| crystal | symmetry | functional | DOS at EF [per eV per atom] |
|---|---|---|---|
| orthorhombic SnGa2In | Cmcm | r2SCAN | 0.40 |